Task: estimate the DFT (r2SCAN) result for Si interface diffusion at the Mo(110) ∥ TaN(0001) CSL interface (WC-type TaN, Ta termination) (15:14 lattice match, 0.4° rotation, strains of 1.4% and -0.7% in TaN) (remark: this method missed its lab check; an idealized interface).
Answer: energy of the substitutional Si above the most stable state of Si there 0.00 eV, energy of the pair of substitutional Si and a vacancy on Mo sites above the most stable state of Si there 2.71 eV and energy of the Si interstitial or interstitialcy above the most stable state of Si there 2.98 eV

Q: What does RPBE give for Si diffusion along the fcc Al Σ3[1-10](111) STGB (remark: the same calculation in r2SCAN missed its lab check)?
A: The energy of the substitutional Si above the most stable state of Si there is 0.00 eV, the energy of the pair of substitutional Si and a vacancy on Al sites above the most stable state of Si there is 0.53 eV and the energy of the Si interstitial or interstitialcy above the most stable state of Si there is 1.78 eV.